{"formula": "iridium silicide (IrSi)", "sg": "Pnma", "case": "Os diffusing by the vacancy mechanism, at an Ir lattice site with a paired Ir vacancy, cell axes ordered b < a < c, rich limits bounded by the pure elements or by spontaneously forming vacancies, no competing compounds included", "xc": "PBEsol on r²SCAN geometries", "remark": "the same calculation in r2SCAN missed its lab check; an upper bound; diffusion in real samples may be far faster", "activation energy of diffusion with equilibrium vacancies, Ir-rich [eV]": 4.85, "activation energy of diffusion with equilibrium vacancies, Si-rich [eV]": 3.40}